{"formula": "gaseous Fe(triaz)3", "case": "triaz: 1,3-diisopropyltriazenido", "xc": "ωB97M-V//PBE0-D3(BJ)", "remark": "a ground state's spin is unsure", "energy of the sextet relative to the doublet [kJ/mol]": 19.3, "energy of the quartet relative to the doublet [kJ/mol]": 53.6}